First-principles data

* CaCP<sub>2</sub> in R-3m: LDA V/N 25 Å³ per atom